Simulation summary

amorphous Ga-Zn mixed oxide with a molar Ga-to-Zn ratio of 1:2, O atom (neighbours Ga at 1.85 Å (which has 4 O), Ga at 1.92 Å (4 O), Zn at 1.96 Å (4 O); 2.76 Å from the defect) at an O vacancy (charge 0; the missing O was bonded to 2 Ga and 1 Zn; nearest metals Zn at 1.5 Å, Ga at 1.9 Å, Ga at 2.4 Å, Zn at 3.2 Å and Zn at 3.4 Å) by r2SCAN with half a core hole (remark: such values missed their lab check; a learned potential made the glass) -> E_onset(with defect) − E_onset(without defect) for the same atom's O K-edge absorption -0.36 eV, centre-of-gravity shift of the O K-edge absorption spectrum with respect to the same atom in the defect-free cell -0.27 eV
an O vacancy with added Cl near the interface of amorphous HfO2 on monolayer WS2, 1.1 Å into the amorphous HfO2 from interface 1 by r2SCAN+rVV10 (remark: one site in one model; the defect moves or rebonds away from this site; a lower structure may be missing; not checked against measurements) -> passivation reaction energy (negative = exothermic) with Cl2 molecules as the reservoir, EF at mid-gap of monolayer WS2 -1.46 eV, passivation reaction energy (negative if exothermic) from HCl, releasing 1/2 H2 (Fermi level at mid-gap of monolayer WS2) -0.50 eV
the reaction CH3CH2OH* → CH3CH2O* + H* on Ru(0001) precovered with 2.9 PF3 per nm², 1.02 nm² cell by r2SCAN+rVV10//rev-vdW-DF2 (remark: not checked against measurements) -> reaction energy with each species adsorbed separately -0.64 eV
reaction IrCp(CO)2* → Ir(cyclo[CCHCHCHCH])(CO)2* + H* on Ir(211) precovered with 7.7 CO per nm², 1.82 nm² cell by harmonic transition-state theory on rev-vdW-DF2 (remark: this method missed its lab check on clean surfaces' barriers; an adsorbate's ring lies on the surface, and has nearly left its metal; an adsorbed state may be short-lived; may be too fast, as any rise to the separated fragments isn't counted) -> log10 of the forward rate constant in s⁻¹ at 200 °C 4.8, log10 of the forward rate constant in s⁻¹ at 300 °C 6.3, log10 of the forward rate constant in s⁻¹ at 400 °C 7.4
In-Ga-Zn oxide (amorphous, 1:3:2 metal atomic ratio), O atom (bonded to 1 In and 2 Ga; 2.90 Å from the defect) at an O vacancy (charge +2; the missing O was bonded to 1 In, 1 Ga and 2 Zn; nearest metals Ga at 1.9 Å, Zn at 2.3 Å, Zn at 2.3 Å, In at 2.8 Å and Zn at 3.4 Å) by HSE06 on r2SCAN geometries (remark: such values missed their lab check; a learned potential made the glass) -> C_Q(¹⁷O) 5.18 MHz
amorphous In-Ga mixed oxide with a molar In-to-Ga ratio of 2:1, O atom (bonded to 2 In and 1 Ga at 1.93 to 2.13 Å), defect-free, quenched sample 8 by r2SCAN with semicore states (remark: such values missed their lab check; a learned potential made the glass) -> C_Q(¹⁷O) 5.67 MHz
monoclinic ZrO2 in P21/c, F on O's site next to interstitial F, charge -1, spin 1/2, on the O site with 3 Zr at a mean 2.09 Å, about C1 symmetry, nucleus: Zr with 7 O at 2.05 to 2.21 Å, 4.08 Å from the atom with the most spin by DD-PBE0 on HSE06 geometries (remark: hardly checked against measurements for such a metal; much of the isotropic part may be the PAW potential's error; the isotropic part is numerically unsure by about 3 MHz; the orbital term is left out, and may be large; the isotropic part lacks core polarization) -> a_iso(⁹¹Zr) -5.85 MHz
initially bare 4H-SiC(11-20), after adsorbing 14.9 F per nm², 1.07 nm² cell by r2SCAN+rVV10 (remark: a rebuilt layer, which a real surface needn't reach; from a provisional projection) -> mean ICOHP per F-Si bond, added F with 1 Si neighbors -8.91 eV, average F–Si ICOBI of added F atoms coordinated to 1 Si 0.67
cubic SrTiO3 (Pm-3m) with W on 6.25% of the Ti sites (1.0×10²¹ cm⁻³), periodic array of neutral dopants, at the undoped r2SCAN lattice, no spin-orbit coupling by TASK on r2SCAN geometries (remark: not checked against measurements) -> εF − εc for the undoped host with a jellium background at matched electron concentration 0.209 eV
a shorted capacitor of polar (Pca21) Hf0.5Zr0.5O2 (001) between W(110) electrodes, 8 cation planes thick, ordered alloy, bcc W strained to fit the film, abrupt single-domain model, polarization counted from cubic fluorite, with Ti in place of the metal of the electrode's first plane at its top interface, polarized away from the top interface by LDA on r2SCAN+rVV10 geometries (remark: not checked against measurements) -> n-type barrier-height shift at the top interface compared with the unmodified one -0.34 eV
TS1, in water, for the OH⁻ anion, accompanied by N(CH3)4⁺, cleaving the Ge-Si bond of GeH(OH)2-SiH3 (SiGe cluster model), 3 further explicit waters, etchant at 1 mol/L, its parts already together, associative path; at this point: Ge-O forms and 2 H transfers by B3LYP-D4/C-PCM -> Ge-Si bond distance (bond to the leaving group) 2.380 angstrom, magnitude of the imaginary vibrational frequency 875 cm⁻¹, Ge···O distance for the bond being formed 2.462 angstrom, forming bond–leaving group bond angle 78 degrees
RuF5 + CH3 → RuF4 + CH3F (abstraction, gas phase) by r2SCAN-D4//ωB97X-D3(BJ) (remark: the same calculation in ωB97M-V missed its lab check on transition metals' reaction enthalpies) -> enthalpy of reaction at 298 K -153.6 kJ/mol
monoclinic (P21/c) ZrO2 with K on 6.25% of the cation sites and compensating vacancies on 4.69% of the O sites, stress-free, one quasi-random Zr30K2O61 cell by r2SCAN+rVV10 -> average length of bonds to O 2.134 angstrom
InAlP2 (P-4m2) doped with magnesium to 6.8×10²⁰ cm⁻³ (6.25% of the aluminum sites), ordered alloy, periodic array of neutral dopants, at the undoped r2SCAN lattice, no spin-orbit coupling by LAK on r2SCAN geometries (remark: not checked against measurements) -> EF depth below EV (undoped host in the RBA, same hole density p) 0.201 eV, Fermi-level DOS of the undoped crystal in the rigid-band approximation (RBA) at the same hole density p 7e+21 per eV per cm³
H interstitial near the nitrided SiO2/4H-SiC interface on the polar (0001) and (000-1) faces, 0.2 Å into the amorphous SiO2 from interface 2, the C face, (000-1), of 4H-SiC against nitrided SiO2, bonded to 1 N at charge +1, bonded to 1 C at charge -1 by HSE (remark: one site in one model; a metastable level; includes a wider rearrangement of the stack; its rebonding leaves an atom further out short of a bond; this method missed its lab check) -> vertical transition level for charge 0 to -1 above the VBM of 4H-SiC 2.06 eV, E_relax after vertical transition (0 → -1) 0.56 eV, mass-weighted structural difference between the equilibrium geometries in charge states 0 and -1 3.1 amu^½ Å
BP (F-43m) with Si on 3.12% of the B sites (1.3×10²¹ cm⁻³), periodic array of neutral dopants, at the undoped r2SCAN lattice, no spin-orbit coupling by TASK on r2SCAN geometries (remark: not checked against measurements) -> Fermi level relative to the conduction band minimum 0.312 eV
wet chemical oxidation of the Si-Si bond of SiH(SiH3)2-SiH3 (Si cluster model) with aqueous H2O2, 2 further explicit waters, etchant at 1 mol/L, multistep oxidation by PBE0-D3(BJ)/SMD//B3LYP-D4 (remark: this method missed its lab check) -> ΔG‡ at 25 °C (maximum rise in G from the reactants or any prior minimum) 126.3 kJ/mol, log10 of the Eyring rate constant per bond (s⁻¹) at 25 °C and 1 M etchant -9.3
Si, interstitial Si (Si_i), net spin 1 μB at charge +1 and 0 μB at charge 0, in a metastable form at charge 0 by DD-r2SCAN (remark: one charge is never the lowest (negative U); such values missed their lab check) -> lattice relaxation energy in charge state +1, starting from the relaxed structure of charge state 0 0.42 eV, lattice relaxation energy in charge state 0, starting from the relaxed structure of charge state +1 0.21 eV
α-cristobalite SiO2(101) with 4.9 single silanols per nm², band of the Si-O stretch of OH bonded to Si (mixed with the motion of the slab's own bonds; bend of OH bonded to Si; the higher in wavenumber of 2 such; 6 modes per cell) at the reacting site after the step O-H* + MoOCl4 → O-MoOCl3* + HCl, 1.6 nm² cell by r2SCAN+rVV10 (remark: not checked against measurements; the product may have lower forms) -> infrared band strength per cell for out-of-plane polarisation 750 km/mol
Si-substituted wurtzite Al0.75Sc0.25N (cation-site fraction 6.25%) with compensating cation vacancies (cation-site fraction 2.08%), (0001) film at -1% biaxial strain, one quasi-random Al32Sc12Si3N48 cell, uniform polarization reversal through the layered hexagonal structure by r2SCAN+rVV10 (remark: not checked against measurements) -> polarization reversal barrier 349.7 meV per formula unit, energy offset of the reversed-polarization state from the starting state, without dopant migration -1.4 meV per formula unit, spontaneous polarization Ps (half the switched charge along c) 122.1 μC/cm2
isolated neutral Lu–Re diatomic system, lowest electronic state found, head-on collision, by centre-of-mass energy by scalar-relativistic ωB97M-V (remark: not checked against measurements) -> closest-approach distance at 300 eV 0.971 angstrom, closest-approach distance at 1000 eV 0.751 angstrom, closest-approach distance at 3000 eV 0.574 angstrom
interstitial oxygen near the interfaces of SiO2 with the two polar faces of Al0.25Ga0.75N, 5.1 Å into the Al0.25Ga0.75N from interface 2, the N face, (000-1), of Al0.25Ga0.75N against SiO2, bonded to 2 Al + 2 Ga at charge +2, bonded to 3 Al at charge -2 by TASK (remark: one site in one model; not converged with the cell's size; the same calculation in HSE06 missed its lab check) -> ε(0/-2) − E_VBM, Al0.25Ga0.75N 2.17 eV
H atom trapped in an O vacancy in amorphous In-Ga-Sn-Zn oxide (In:Ga:Sn:Zn = 2:1:1:2), 12 sampled sites that can trap electrons, Fermi level at the conduction band minimum by HSE (remark: a learned potential made the glass; not checked against measurements) -> percentage of sites favoring the +1 charge state energetically 100 %
hydroxylated monoclinic HfO2(-111), with 2.3 terminal OH and 2.3 bridging OH per nm², Hf atom (in C9H16HfN2; bonded to 2 N and 6 C, and to 2 O of the surface) of the adsorbed product of the step O-Hf(C5H5)(NMe2)2* + O → O-Hf(C5H5)(NMe2)(NMeCH2)* + OH (earlier: HfCp(NMe2)3 binds at O-H and loses NMe2 as HNMe2), coverage 0.76 per nm² by HSE06 ΔSCF on r2SCAN+rVV10 geometries (remark: its lab check passed, but had no case like this; its calibration, in a metal, may not carry over; the product may have lower forms; less sure for a transition metal in a compound) -> Hf 4f7/2 core ionization energy (relative to the vacuum level of the surface with no adsorbate, calibrated using one experimental peak) 20.86 eV